Computed values

CF<sub>4</sub> on amorphous Al<sub>2</sub>O<sub>3</sub> with 7.2 OH/nm², molecularly adsorbed at 0.90 per nm² by r²SCAN+rVV10 (remark: one small patch, and a learned potential made the glass; the surface is metastable, as it has a lower form; a bond of the surface opens) => shortest nonbonded distance from adsorbate F to surface Al 3.19 Å, largest change in C-F bond length on adsorption 0.014 Å
Si(NH<sub>2</sub>)<sub>3</sub>(NHSiF<sub>3</sub>) + H<sub>3</sub>PO<sub>4</sub> → SiF<sub>3</sub>(NH<sub>2</sub>) + Si(NH<sub>2</sub>)<sub>3</sub>(OP(O)(OH)<sub>2</sub>) in aqueous solution, non-ionized species at 1 mol·L⁻¹ in pure water, solvent not modeled explicitly by LC-ωPBE-D3(BJ)/SMD//B3LYP-D4 (remark: checked against only a few measurements) => Gibbs energy of reaction at 25 °C -78.3 kJ/mol
one cobalt atom on an unsupported 1H-phase MoSe<sub>2</sub> monolayer with one selenium vacancy on the upper side by r²SCAN+rVV10 (remark: not checked against measurements) => barrier to pass through the sheet from where it lands (from above) 2.54 eV, barrier to pass through the sheet from where it lands (from below) 0.99 eV
thermal ALD of RuSi on Ru/Si-terminated CsCl-type RuSi(110) from [RuCl2(CO)3]2, then SiCl4, then H2, doses: 10 Pa for 2 s then 100 Pa for 10 s then 100 Pa for 10 s, with 5 s purges by a mean-field microkinetic model on optB88-vdW//rev-vdW-DF2 (worse than guessing on published processes) (remark: this model missed its lab check; growth from the precursor alone may be false; the model has no sink for the precursor's carbon, so any that stays limits growth; self-limited growth, off the film's composition) => net Ru growth per cycle (200 °C) 5.0 atoms/nm², net Si growth per cycle (200 °C) 0.011 atoms/nm², net Ru growth per cycle (300 °C) 5.1 atoms/nm², net Si growth per cycle (300 °C) 0.00 atoms/nm²